DFT results

Within PET-OMAD-S (machine-learned potential), ordered Sr<sub>4</sub>Te<sub>0.5</sub>Se<sub>2.5</sub> (space group C2/m) is found to have a shear modulus (Hill average) of 19.32 GPa, a Young's modulus (Hill average) of 47.89 GPa, a highest zone-centre vibration of the computed cell of 168.2 cm⁻¹, an energy of mixing from Sr4Te3 and Sr4Se3 in the R-3m structure of 8.792 meV/atom, a Poisson's ratio (Hill average) of 0.240 and a longitudinal speed of sound in a polycrystal of 3.665 km/s.

Within PET-OMat-S (machine-learned potential), FeCo3 (space group I4/mmm) is found to have a shear modulus (Hill average) of 76.88 GPa, a Young's modulus (Hill average) of 202.3 GPa, an elastic constant C11 of 235.8 GPa, an elastic constant C12 of 160.5 GPa, an elastic constant C13 of 154.7 GPa and an elastic constant C33 of 237.4 GPa.

Within MACE-MPA-0 (machine-learned potential), In<sub>4</sub>Ga<sub>3</sub>Te<sub>6</sub>Se (space group P-1) is found to have a shear modulus (Hill average) of 18.15 GPa, a Young's modulus (Hill average) of 47.04 GPa, a Poisson's ratio (Hill average) of 0.296, a longitudinal speed of sound in a polycrystal of 3.138 km/s, a transverse speed of sound in a polycrystal of 1.689 km/s and an elastic Debye temperature of 184.4 K.

Within SevenNet-0+D3(BJ) (machine-learned potential), PbMn<sub>2</sub>Br<sub>6</sub> (space group C2/m) is found to have a shear modulus (Hill average) of 8.41 GPa, a Young's modulus (Hill average) of 22.08 GPa and a Poisson's ratio (Hill average) of 0.313.

Within MACE-MPA-0 (machine-learned potential), Ti<sub>3</sub>Mo<sub>2</sub>Pt (space group Cmmm) is found to have a shear modulus (Hill average) of 55.38 GPa, a Young's modulus (Hill average) of 149.9 GPa, a Poisson's ratio (Hill average) of 0.354, a longitudinal speed of sound in a polycrystal of 5.107 km/s, a transverse speed of sound in a polycrystal of 2.430 km/s and an elastic Debye temperature of 325.3 K.

Within MACE-MPA-0 (machine-learned potential), TiTaNb<sub>3</sub> (space group C2/m) is found to have a shear modulus (Hill average) of 24.71 GPa, a Young's modulus (Hill average) of 70.31 GPa, a Poisson's ratio (Hill average) of 0.423, a longitudinal speed of sound in a polycrystal of 4.451 km/s, a transverse speed of sound in a polycrystal of 1.627 km/s and an elastic Debye temperature of 209.6 K.

Within EAM (force field), PtPd<sub>3</sub>Ag<sub>2</sub> (space group P2<sub>1</sub>/m) is found to have a shear modulus (Hill average) of 47.39 GPa, a Young's modulus (Hill average) of 130.2 GPa, a Poisson's ratio (Hill average) of 0.373, a longitudinal speed of sound in a polycrystal of 4.205 km/s, a transverse speed of sound in a polycrystal of 1.889 km/s and an elastic Debye temperature of 256.0 K.

Ag<sub>2</sub>Au<sub>7</sub>Cu (space group Pm) was studied in EAM (force field), where its shear modulus (Hill average) equals 32.93 GPa, its Young's modulus (Hill average) equals 92.20 GPa, its highest zone-centre vibration of the computed cell equals 159.3 cm⁻¹, its Poisson's ratio (Hill average) equals 0.400, its longitudinal speed of sound in a polycrystal equals 3.428 km/s and its transverse speed of sound in a polycrystal equals 1.401 km/s.

Within SevenNet-0 (machine-learned potential), LiCuAg2ZrSe4 (space group P-42m) is found to have a shear modulus (Hill average) of 13.19 GPa, a Young's modulus (Hill average) of 35.13 GPa, a highest zone-centre vibration of the computed cell of 234.9 cm⁻¹, a Poisson's ratio (Hill average) of 0.331, a longitudinal speed of sound in a polycrystal of 3.206 km/s and a transverse speed of sound in a polycrystal of 1.610 km/s.

Within MACE-MPA-0 (machine-learned potential), Y<sub>2</sub>PtAl (space group P4/mmm) is found to have a shear modulus (Hill average) of 32.77 GPa, a Young's modulus (Hill average) of 86.80 GPa, an elastic constant C11 of 124.2 GPa, an elastic constant C12 of 65.97 GPa, an elastic constant C13 of 69.72 GPa and an elastic constant C33 of 90.94 GPa.

Hf2ZrW3N6 (space group P3) was studied in PET-MAD-S 1.6 (machine-learned potential), where its shear modulus (Hill average) equals 154.8 GPa, its Young's modulus (Hill average) equals 393.0 GPa, its highest zone-centre vibration of the computed cell equals 708.4 cm⁻¹, its energy of mixing from HfWN2 and ZrWN2 in the P-6 structure equals 1.766 meV/atom, its Poisson's ratio (Hill average) equals 0.269 and its longitudinal speed of sound in a polycrystal equals 6.166 km/s.

Within PET-OMat-S (machine-learned potential), Fe6CoPd3Ni2 (space group P4mm) is found to have a shear modulus (Hill average) of 69.57 GPa, a Young's modulus (Hill average) of 171.6 GPa, an elastic constant C11 of 212.1 GPa, an elastic constant C12 of 6.22 GPa, an elastic constant C13 of 90.36 GPa and an elastic constant C33 of 180.4 GPa.

Within MACE-MPA-0 (machine-learned potential), AuCu<sub>2</sub>Zn (space group I-4m2) is found to have a shear modulus (Hill average) of 36.96 GPa, a Young's modulus (Hill average) of 101.0 GPa, an elastic constant C11 of 151.3 GPa, an elastic constant C12 of 116.4 GPa, an elastic constant C13 of 111.6 GPa and an elastic constant C33 of 151.9 GPa.

CaBiS2Cl (space group C2/m) was studied in MACE-MPA-0 (machine-learned potential), where its shear modulus (Hill average) equals 12.88 GPa, its Young's modulus (Hill average) equals 32.88 GPa, its Poisson's ratio (Hill average) equals 0.276, its longitudinal speed of sound in a polycrystal equals 3.146 km/s, its transverse speed of sound in a polycrystal equals 1.750 km/s and its elastic Debye temperature equals 192.2 K.

YHo<sub>2</sub>Cs<sub>3</sub>Se<sub>6</sub> (space group C2/m) was studied in PET-OMat-S+D3(BJ) (machine-learned potential) (remark: not the ground state), where its shear modulus (Hill average) equals 23.27 GPa, its Young's modulus (Hill average) equals 58.02 GPa, its highest zone-centre vibration of the computed cell equals 184.9 cm⁻¹, its energy of mixing from HoCsSe2 and YCsSe2 in the R-3m structure equals -0.011 meV/atom, its Poisson's ratio (Hill average) equals 0.247 and its longitudinal speed of sound in a polycrystal equals 3.493 km/s.

Au<sub>2</sub>AsPO<sub>8</sub> (space group P-4) was studied in MACE-MPA-0 (machine-learned potential), where its shear modulus (Hill average) equals 30.91 GPa, its Young's modulus (Hill average) equals 74.39 GPa, its highest zone-centre vibration of the computed cell equals 894.8 cm⁻¹, its energy of mixing from AuAsO4 and AuPO4 in the I-4 structure equals 3.253 meV/atom, its Poisson's ratio (Hill average) equals 0.203 and its longitudinal speed of sound in a polycrystal equals 3.669 km/s.

Within PET-OMat-S (machine-learned potential), TiWRu<sub>3</sub>Co<sub>2</sub>Ni (space group I2<sub>1</sub>2<sub>1</sub>2<sub>1</sub>) is found to have a shear modulus (Hill average) of 107.4 GPa, a Young's modulus (Hill average) of 279.2 GPa, a highest zone-centre vibration of the computed cell of 261.8 cm⁻¹, an energy of mixing from TiWRu3Co3 and TiWRu3Ni3 in the P-4m2 structure of -3.430 meV/atom, a Poisson's ratio (Hill average) of 0.300 and a longitudinal speed of sound in a polycrystal of 5.760 km/s.

MnPtS4 (space group P2/m) was studied in rev-vdW-DF2 (remark: doubtful: it relaxed to a cell whose proportions differ from the given one's by over 8%), where its shear modulus (Hill average) equals 29.61 GPa, its Young's modulus (Hill average) equals 73.04 GPa, its highest zone-centre vibration of the computed cell equals 331.2 cm⁻¹, its largest spin moment on one atom equals 2.773 μB and its Poisson's ratio (Hill average) equals 0.234.

Within MACE-MPA-0 (machine-learned potential), Ta<sub>4</sub>ReWMn<sub>2</sub> (space group Pmm2) is found to have a shear modulus (Hill average) of 126.7 GPa, a Young's modulus (Hill average) of 333.4 GPa, a highest zone-centre vibration of the computed cell of 269.1 cm⁻¹, an energy of mixing from Ta2WMn and Ta2ReMn in the Pmma structure of -7.156 meV/atom, a Poisson's ratio (Hill average) of 0.316 and a longitudinal speed of sound in a polycrystal of 5.439 km/s.

Hf2CS (space group R3m) was studied in PET-OMAD-S (machine-learned potential), where its shear modulus (Hill average) equals 114.0 GPa, its Young's modulus (Hill average) equals 279.2 GPa, its elastic constant C11 equals 297.5 GPa, its elastic constant C12 equals 87.04 GPa, its elastic constant C13 equals 108.6 GPa and its elastic constant C33 equals 323.7 GPa.

CaIrGa<sub>4</sub> (space group Pmma) was studied in PET-MAD-S 1.6 (machine-learned potential), where its shear modulus (Hill average) equals 44.72 GPa, its Young's modulus (Hill average) equals 112.8 GPa, its Poisson's ratio (Hill average) equals 0.261, its longitudinal speed of sound in a polycrystal equals 4.241 km/s, its transverse speed of sound in a polycrystal equals 2.412 km/s and its elastic Debye temperature equals 302.3 K.

Within GGA-PBEsol, LiAgSO4 (space group I-4) is found to have a shear modulus (Hill average) of 11.60 GPa, a Young's modulus (Hill average) of 32.27 GPa, an elastic constant C11 of 65.15 GPa, an elastic constant C12 of 37.12 GPa and an elastic constant C13 of 44.94 GPa.

ordered Ag<sub>2</sub>FeSnSe<sub>3.5</sub>S<sub>0.5</sub> (space group Pm) was studied in PET-OMat-S (machine-learned potential) (remark: not the ground state), where its shear modulus (Hill average) equals 13.40 GPa, its Young's modulus (Hill average) equals 36.65 GPa, its highest zone-centre vibration of the computed cell equals 287.3 cm⁻¹, its energy of mixing from Ag2FeSnSe4 and Ag2FeSnS4 in the Pmn21 structure equals -0.273 meV/atom, its Poisson's ratio (Hill average) equals 0.368 and its longitudinal speed of sound in a polycrystal equals 3.456 km/s.

Mn<sub>2</sub>Co<sub>2</sub>Ni<sub>2</sub>Au<sub>2</sub>N (space group Fmmm) was studied in SevenNet-l3i5 (machine-learned potential), where its shear modulus (Hill average) equals 25.55 GPa, its Young's modulus (Hill average) equals 71.23 GPa, its highest zone-centre vibration of the computed cell equals 564.1 cm⁻¹, its energy of mixing from Mn2Ni4Au2N and Mn2Co4Au2N in the I4/mmm structure equals 10.88 meV/atom, its Poisson's ratio (Hill average) equals 0.394 and its longitudinal speed of sound in a polycrystal equals 3.621 km/s.

Within SevenNet-l3i5 (machine-learned potential), Pt<sub>4</sub>Ag<sub>5</sub> (space group I4/mmm) is found to have a shear modulus (Hill average) of 29.15 GPa, a Young's modulus (Hill average) of 82.09 GPa, an elastic constant C11 of 199.6 GPa, an elastic constant C12 of 110.9 GPa, an elastic constant C13 of 135.1 GPa and an elastic constant C33 of 176.8 GPa.

Li4AlGa3Se8 (space group I-4m2) was studied in PET-MAD-S 1.6 (machine-learned potential), where its shear modulus (Hill average) equals 20.65 GPa, its Young's modulus (Hill average) equals 52.96 GPa, its highest zone-centre vibration of the computed cell equals 400.1 cm⁻¹, its energy of mixing from LiGaSe2 and LiAlSe2 in the P-4m2 structure equals 0.124 meV/atom, its Poisson's ratio (Hill average) equals 0.282 and its longitudinal speed of sound in a polycrystal equals 4.109 km/s.

Within SevenNet-0 (machine-learned potential), Mg8Si3GeO16 (space group Pm) is found to have a shear modulus (Hill average) of 66.58 GPa, a Young's modulus (Hill average) of 167.1 GPa, a highest zone-centre vibration of the computed cell of 933.9 cm⁻¹, an energy of mixing from Mg2SiO4 and Mg2GeO4 in the Pnma structure of 2.011 meV/atom, a Poisson's ratio (Hill average) of 0.255 and a longitudinal speed of sound in a polycrystal of 7.807 km/s.

Within SevenNet-0 (machine-learned potential), Ca<sub>3</sub>Ni<sub>8</sub>In (space group R3m) is found to have a shear modulus (Hill average) of 36.79 GPa, a Young's modulus (Hill average) of 99.35 GPa, an elastic constant C11 of 163.1 GPa, an elastic constant C12 of 88.96 GPa, an elastic constant C13 of 79.23 GPa and an elastic constant C33 of 174.3 GPa.

HfZrAg (space group P4/nmm) was studied in MACE-MPA-0 (machine-learned potential) (remark: doubtful: it relaxed to a cell whose proportions differ from the given one's by over 8%), where its shear modulus (Hill average) equals 32.47 GPa, its Young's modulus (Hill average) equals 88.12 GPa, its elastic constant C11 equals 149.5 GPa, its elastic constant C12 equals 69.33 GPa, its elastic constant C13 equals 97.31 GPa and its elastic constant C33 equals 105.0 GPa.

BaInAs (space group Pnma) was studied in SevenNet-0 (machine-learned potential), where its shear modulus (Hill average) equals 10.98 GPa, its Young's modulus (Hill average) equals 29.07 GPa, its highest zone-centre vibration of the computed cell equals 139.5 cm⁻¹, its Poisson's ratio (Hill average) equals 0.324, its longitudinal speed of sound in a polycrystal equals 2.790 km/s and its transverse speed of sound in a polycrystal equals 1.423 km/s.

Within SevenNet-l3i5 (machine-learned potential), Ta<sub>4</sub>CoSi (space group P4/mcc) is found to have a shear modulus (Hill average) of 44.15 GPa, a Young's modulus (Hill average) of 123.0 GPa, an elastic constant C11 of 248.3 GPa, an elastic constant C12 of 172.3 GPa, an elastic constant C13 of 157.3 GPa and an elastic constant C33 of 256.2 GPa.

Within r²SCAN, Rb<sub>2</sub>Hg<sub>3</sub>Sn<sub>2</sub>S<sub>8</sub> (space group P-1) is found to have a shear modulus (Hill average) of 5.97 GPa, a Young's modulus (Hill average) of 15.91 GPa, a Poisson's ratio (Hill average) of 0.331, a longitudinal speed of sound in a polycrystal of 2.230 km/s, a transverse speed of sound in a polycrystal of 1.120 km/s and an elastic Debye temperature of 121.1 K.